First-principles data

formula & space group & functional & result \\
\hline
CaZnTi$_2$O$_6$ & C2/c & r²SCAN & 46 component of the elastic stiffness tensor in Voigt notation 7.6 GPa \\
ZrTi$_4$N & C2/c & r²SCAN & ε$_2$^inter(3 eV) 15; ε$_2$^inter(5 eV) 7.7 \\